{"formula": "bare Cu(111)", "case": "reaction Ru(EtCp)2 → Ru(EtCp)* + EtCp* (Ru(EtCp)2 = bis(ethylcyclopentadienyl)ruthenium) at a full inhibitor layer of 1,3-diisopropylimidazol-2-ylidene (bound by IiPr → IiPr*; 1.3 per nm²), less one molecule per cell,, 1.48 nm² cell", "xc": "r2SCAN+rVV10", "Bader charge on the reacting Ru atom in the transition state [e]": 0.45}
{"formula": "bare cubic TaN(100), distorted", "case": "reaction Hf(NMe2)4 → C8H23HfN4* + H* (by C-H scission, on the surface's metal atoms; Hf(NMe2)4 = tetrakis(dimethylamido)hafnium) at a full inhibitor layer of ethanol (bound by EtOH → C2H5O* + ½ H2; 7.8 per nm²), 1.54 nm² cell, gas at 10 Pa", "xc": "transition-state theory on rev-vdW-DF2//r2SCAN+rVV10", "remark": "not checked against measurements; from a constrained structure, not a true saddle; its electronic state is in doubt; the final products' energy is unknown; the ideal slab's distortion is peculiar to this cell; with estimated vibrations", "base-10 logarithm of the per-site net rate in s⁻¹ at 150 °C, assuming no competing reactions": -63.6, "base-10 logarithm of the per-site net rate in s⁻¹ at 250 °C, assuming no competing reactions": -53.1, "base-10 logarithm of the per-site net rate in s⁻¹ at 350 °C, assuming no competing reactions": -46.0}
{"formula": "bare W2N(001) with the tetragonal β-Mo2N structure", "case": "tricarbonyl(trimethylenemethane)ruthenium adsorbed, cell footprint 1.46 nm²", "xc": "transition-state theory on r2SCAN+rVV10", "remark": "not checked against measurements; the adsorbed molecule has a nearly broken bond; the slab has a lower form", "Arrhenius activation energy of molecular desorption at 250 °C [eV]": 5.38, "log10 of the prefactor of molecular desorption in s⁻¹ at 250 °C": 20.9, "log10(k_des/s⁻¹) for molecular desorption at 150 °C": -43.2, "log10(k_des/s⁻¹) for molecular desorption at 250 °C": -30.9, "log10(k_des/s⁻¹) for molecular desorption at 350 °C": -22.6, "log10(k_des/s⁻¹) for molecular desorption at 450 °C": -16.7}
{"formula": "amorphous HfO2 with 6.7 OH per nm², carrying the product of O-H* + Ru(C6H6)(chd) → O-Ru(C6H6)(chd·H)*", "case": "reaction Ru(C6H6)(chd·H)* + H2 → RuH(C6H6)* + chd·H2, 1.19 nm² cell", "xc": "optB88-vdW//r2SCAN+rVV10", "remark": "not checked against measurements; a lower path may exist; one patch of a glass that a learned potential made; other bonds change too", "activation barrier from the adsorbed state [eV]": 0.81, "E_TS relative to the separated reactants [eV]": 0.65}
{"formula": "(NH2 + H)/Si(100)-(2×1) (1 NH2 and 1 H per dimer, all NH2 on the same side of the row)", "case": "reaction MoOCl4 → MoCl4* + O*, cell footprint 1.18 nm²", "xc": "r2SCAN+rVV10", "remark": "not checked against measurements", "E(adsorbed products) − E(separated reactants), with the surface annealed [eV]": -3.13}
{"formula": "amorphous Ta2O5 with 4.7 OH per nm² on which Ru(chd)(CO)3 has adsorbed as Ru(chd)(CO)2* with release of CO", "case": "reaction Ru(chd)(CO)2* + H2 → Ru(chd)(CO)(H2)* + CO, at a gas pressure of 10 Pa, in a 1.27 nm² simulation cell", "xc": "transition-state theory on rev-vdW-DF2//r2SCAN+rVV10", "remark": "not checked against measurements; one patch of a glass that a learned potential made; the ligand could probably leave far faster unaided; the precursor's own reaction is doubtful; the slab has a lower form; with estimated vibrations", "log10 of the forward rate constant from the adsorbed state (s⁻¹) at 250 °C": -5.2}
{"formula": "α-cristobalite SiO2(101) with 4.9 OCH3 per nm²", "case": "reaction MoCl5 → MoCl4* + Cl* (opening one of the surface's Si-O bonds), 1.63 nm² cell, gas at 10 Pa", "xc": "transition-state theory on HSE06-D3(BJ)//r2SCAN+rVV10", "remark": "r2SCAN+rVV10 missed its lab check on sticking probabilities; a lower path may exist; the product can fall back, so it assumes a further step that takes 1 s; with estimated vibrations", "base-10 logarithm of the per-site net rate in s⁻¹ at 150 °C, assuming no competing reactions": -30.0, "base-10 logarithm of the per-site net rate in s⁻¹ at 250 °C, assuming no competing reactions": -25.0, "base-10 logarithm of the per-site net rate in s⁻¹ at 350 °C, assuming no competing reactions": -23.2, "base-10 logarithm of the per-site net rate in s⁻¹ at 450 °C, assuming no competing reactions": -22.1}
{"formula": "a-MoO3 surface (4.1 OH nm⁻²) representing the native oxide of molybdenum", "case": "reaction [C2H5O]* + MoO2Cl2 → Cl* + [C2H5O]MoO2Cl at a full inhibitor layer of ethanol (bound by EtOH + OH* → C2H5O* + H2O; 3.4 per nm²), at a gas pressure of 10 Pa, in a 1.46 nm² simulation cell", "xc": "transition-state theory on r2SCAN+rVV10", "remark": "not checked against measurements; a structure isn't fully relaxed; from a constrained structure, not a true saddle; one patch of a glass that a learned potential made; with estimated vibrations", "Arrhenius activation energy of the reaction from the adsorbed state at 400 °C [eV]": 0.48, "log10 of the forward prefactor in s⁻¹ at 400 °C, with the adsorbed state as the initial state": 13.2, "log10 of the forward rate constant from the adsorbed state (s⁻¹) at 400 °C": 9.6, "log10 of the rate constant of the reverse reaction in s⁻¹ at 400 °C": 10.0, "log10 of the reactive sticking probability at 400 °C": -2.4}
{"formula": "clean (0001) surface of ruthenium", "case": "reaction [C4H7O2]* + Ru(tmm)(CO)3 → [C4H7O2]Ru(tmm)(CO)2* + CO (Ru(tmm)(CO)3 = tricarbonyl(trimethylenemethane)ruthenium) at a full inhibitor layer of butanoic acid (bound by nPrCOOH → C4H7O2* + ½ H2; 6.3 per nm²), less one molecule per cell,, at a gas pressure of 10 Pa, in a 1.57 nm² simulation cell", "xc": "transition-state theory on optB88-vdW//r2SCAN+rVV10", "remark": "not checked against measurements; from a constrained structure, not a true saddle; with estimated vibrations", "log10 of the forward rate constant from the adsorbed state (s⁻¹) at 250 °C": -37.0}
{"formula": "W(110), with half a layer of O in threefold hollows (2×1)", "case": "MoCl5 adsorbed on a full inhibitor layer of butanethiol (bound by BuSH → C4H9S* + ½ H2; 5.3 per nm²), less one molecule per cell,, 1.70 nm² cell", "xc": "transition-state theory on rev-vdW-DF2//r2SCAN+rVV10", "remark": "not checked against measurements; each molecule is taken to wait as the bound ion; the adsorbed precursor is ionized, so this holds only at about one per cell; the reference layer relaxed to a lower form; with estimated vibrations", "Arrhenius activation energy of molecular desorption at 400 °C [eV]": 1.26, "log10(k_des/s⁻¹) for molecular desorption at 250 °C": 4.7, "log10(k_des/s⁻¹) for molecular desorption at 400 °C": 7.4, "log10(k_des/s⁻¹) for molecular desorption at 550 °C": 9.1}
{"formula": "clean TiN(100) surface", "case": "reaction Ru(tmm)(CO)3 → Ru(tmm)(CO)2* + CO* (Ru(tmm)(CO)3 = tricarbonyl(trimethylenemethane)ruthenium) at a full inhibitor layer of 1,3-dimethylimidazol-2-ylidene (bound by IMe → C5H7N2* + ½ H2; 3.4 per nm²), less one molecule per cell,, at a gas pressure of 10 Pa, in a 1.78 nm² simulation cell", "xc": "transition-state theory on r2SCAN+rVV10", "remark": "not checked against measurements; a higher saddle may lie on the way; an unconfirmed saddle; its electronic state is in doubt; with estimated vibrations", "Arrhenius activation energy of the reaction from the adsorbed state at 250 °C [eV]": 1.40, "log10 of the forward prefactor in s⁻¹ at 250 °C, with the adsorbed state as the initial state": 11.3, "log10 of the forward rate constant from the adsorbed state (s⁻¹) at 250 °C": -2.2, "log10 of the rate constant of the reverse reaction in s⁻¹ at 250 °C": 3.3, "log10 of the site-normalised forward rate (s⁻¹) at 250 °C, reverse step neglected": -8.7}
{"formula": "hydroxylated (-111) surface of monoclinic ZrO2, with 4.5 bridging OH groups per nm²", "case": "reaction MoCl5 → MoCl4* + Cl* at a full inhibitor layer of butanal (bound by butanal + H* → C4H9O*; 3.0 per nm²), less one molecule per cell,, at a gas pressure of 10 Pa, in a 1.33 nm² simulation cell", "xc": "transition-state theory on optB88-vdW//r2SCAN+rVV10", "remark": "not checked against measurements; an unconfirmed saddle; in the adsorbed product the ligand only bridges to the surface; other bonds change too; the true top may be higher; with estimated vibrations", "base-10 logarithm of the per-site net rate in s⁻¹ at 250 °C, assuming no competing reactions": 4.1, "base-10 logarithm of the per-site net rate in s⁻¹ at 400 °C, assuming no competing reactions": 4.1, "base-10 logarithm of the per-site net rate in s⁻¹ at 550 °C, assuming no competing reactions": 4.0}
{"formula": "Mo(110) surface covered by half a monolayer of oxygen on triply coordinated sites in a (2×1) pattern", "case": "reaction MoO2Cl2 → MoO2Cl* + Cl* at a full inhibitor layer of aniline (bound by aniline → C6H6N* + ½ H2; 3.9 per nm²), less one molecule per cell,, cell footprint 1.82 nm²", "xc": "r2SCAN+rVV10", "remark": "the inhibitors move aside, over an unknown barrier", "Bader charge on the reacting O atom in the transition state [e]": -1.17, "Bader charge on the reacting Cl atom in the transition state [e]": -0.58}
{"formula": "hydroxylated rutile SnO2(110), with 4.7 terminal OH and 4.7 bridging OH per nm²", "case": "reaction O-H* + HfCl4 → O-HfCl3* + HCl at a full inhibitor layer of (dimethylamino)trimethylsilane (bound by SiMe3(NMe2) + H* → SiC3H9* + C2H7N; 2.3 per nm²), less one molecule per cell,, cell footprint 1.29 nm²", "xc": "optB88-vdW//r2SCAN+rVV10", "remark": "not checked against measurements; sensitive to the slab's thickness", "ΔE_rxn (separated reactants → adsorbed products) [eV]": -1.09, "ΔE_r for non-interacting reactants going to non-interacting products [eV]": -0.90}
{"formula": "hydroxylated w-ZnO(0001) with 5.6 bridging OH nm⁻²", "case": "bis(ethylcyclopentadienyl)ruthenium adsorbed, at a gas pressure of 10 Pa, in a 1.08 nm² simulation cell", "xc": "transition-state theory on rev-vdW-DF2//r2SCAN+rVV10", "remark": "not checked against measurements; the polar slab has an unscreened field", "lg θ_eq for molecular adsorption at 250 °C, with no reactions considered": -6.3}
{"formula": "NH2/NH-terminated amorphous Si3N4 (4.3 NH2/nm², 4.3 NH/nm²)", "case": "reaction N-H* + MoCl5 → N-MoCl4* + HCl at a full inhibitor layer of phenol (bound by phenol → C6H5O* + H*; 1.7 per nm²), less one molecule per cell,, cell footprint 1.16 nm²", "xc": "HSE06-D3(BJ)//r2SCAN+rVV10", "remark": "not checked against measurements; its edge-sharing tetrahedra may be unusually reactive; one patch of a glass that a learned potential made; the slab has a lower form", "E_TS relative to the separated reactants [eV]": -1.18, "E_TS(inhibited) − E_TS(uninhibited), each at its best site [eV]": 0.09, "ΔE_rxn (separated reactants → adsorbed products) [eV]": -1.59, "ΔE_r for non-interacting reactants going to non-interacting products [eV]": -1.26}
{"formula": "bare cubic TaN(100), distorted versus amorphous SiO2 with 4.1 OH per nm²", "case": "initial uptake of (2,4-dimethylpentadienyl)(ethylcyclopentadienyl)ruthenium with no inhibitor, precursor at 10 Pa", "xc": "transition-state theory on rev-vdW-DF2//r2SCAN+rVV10 (no better than guessing on published processes)", "remark": "this method missed its lab check on sticking probabilities; first steps on ideal surfaces, not a film's selectivity; one patch of a glass that a learned potential made; the slab has a lower form; this approach missed its lab check on selectivity; uptake on SiO2 is rough; uptake on TaN(100) may be too high", "orders of magnitude in uptake-rate ratio, TaN(100) over SiO2, at 250 °C": 8.1, "orders of magnitude in uptake-rate ratio, TaN(100) over SiO2, at 350 °C": 6.6}
{"formula": "hydroxylated (0001) face of hexagonal La2O3 at an areal OH density of 10.0 nm⁻²", "case": "reaction O-H* + Hf(NMe2)4 → O-Hf(NMe2)3* + HNMe2 (Hf(NMe2)4 = tetrakis(dimethylamido)hafnium) at a full inhibitor layer of butanethiol (bound by BuSH + OH* → C4H9S* + H2O; 5.8 per nm²), at a gas pressure of 10 Pa, in a 1.20 nm² simulation cell", "xc": "transition-state theory on r2SCAN+rVV10", "remark": "not checked against measurements; from a constrained structure, not a true saddle; the slab has a lower form; the surface has many forms, and lower ones may exist; with estimated vibrations", "log10 of the forward prefactor in s⁻¹ at 250 °C, with the adsorbed state as the initial state": 7.2, "log10 of the forward rate constant from the adsorbed state (s⁻¹) at 250 °C": -95.7}
{"formula": "OH-terminated amorphous Al2O3 (7.2 OH nm⁻²)", "case": "reaction butanal → butanal* (bound by its C and its O, with one of the surface's OH pulled off it and onto the C in the product's settled form), at a gas pressure of 10 Pa, in a 1.11 nm² simulation cell", "xc": "transition-state theory on optB88-vdW//r2SCAN+rVV10", "remark": "r2SCAN+rVV10 missed its lab check on sticking probabilities; one patch of a glass that a learned potential made; the slab has a lower form", "log10 of the rate constant of the reverse reaction in s⁻¹ at 250 °C": 1.7}
{"formula": "disordered RuO2 layer on Ru(0001), with 3.8 OH per nm² (a model of ruthenium's native oxide), carrying the product of O-H* + MoOF4 → O-MoOF3* + HF", "case": "reaction MoOF3* + H2 → MoHOF2* + HF, at a gas pressure of 10 Pa, in a 1.57 nm² simulation cell", "xc": "transition-state theory on r2SCAN+rVV10", "remark": "not checked against measurements; one patch of a glass that a learned potential made", "base-10 logarithm of the per-site net rate in s⁻¹ at 150 °C, assuming no competing reactions": -15.1, "base-10 logarithm of the per-site net rate in s⁻¹ at 250 °C, assuming no competing reactions": -11.7, "base-10 logarithm of the per-site net rate in s⁻¹ at 350 °C, assuming no competing reactions": -9.5, "base-10 logarithm of the per-site net rate in s⁻¹ at 450 °C, assuming no competing reactions": -7.8}
{"formula": "bare C54-TiSi2(001)", "case": "reaction Hf(NMe2)4 → C8H23HfN4* + H* (by C-H scission; Hf(NMe2)4 = tetrakis(dimethylamido)hafnium) at a full inhibitor layer of ethanol (bound by EtOH → C2H5O* + H*; 5.1 per nm²), less one molecule per cell,, 1.57 nm² cell", "xc": "optB88-vdW//r2SCAN+rVV10", "remark": "not checked against measurements; a product has no bond to the surface, and might desorb; the inhibitors move aside, over an unknown barrier; the slab has a lower form", "ΔE_rxn (separated reactants → adsorbed products) [eV]": 0.80}
{"formula": "wurtzite CoO(0001) with 5.7 bridging OH per nm² (a model of cobalt's native oxide)", "case": "reaction Mo(cht)(CO)3 → C10H7MoO3* + H* (by C-H scission, and then H2O leaves to the gas, taking the surface's OH with it; Mo(cht)(CO)3 = tricarbonyl(cycloheptatriene)molybdenum), 1.40 nm² cell", "xc": "r2SCAN+rVV10", "d_TS(H–O) of the bond formed in the reaction [Å]": 1.29, "d_TS(C–Co) of the bond formed in the reaction [Å]": 2.17, "d_TS(C–H) of the bond cleaved in the reaction [Å]": 1.40, "TS imaginary frequency (lower bound) [cm⁻¹]": 1242, "ΔZPE‡ relative to the separated reactants [eV]": -0.14}
{"formula": "amorphous TiO2 with 4.1 OH per nm², carrying the product of O-H* + Ru(acac)3 → O-Ru(acac)2* + Hacac", "case": "reaction Ru(acac)2* + H2 → RuH(acac)* + Hacac, cell footprint 1.46 nm²", "xc": "HSE06-D3(BJ)//r2SCAN+rVV10", "remark": "not checked against measurements; one patch of a glass that a learned potential made; the precursor's own reaction is doubtful; the saddle covers only part of the step", "activation barrier from the adsorbed state [eV]": 1.44, "E_TS relative to the separated reactants [eV]": 1.30}